Simulation summary

Y4ScSe4 (I4/m), (110) surface, 12.3 Å film / vdW-DF-cx / work function Φ 2.90 eV
Ag2TeI4 (I4/m), (100) surface, 4.0 Å film / HSE / work function Φ 5.97 eV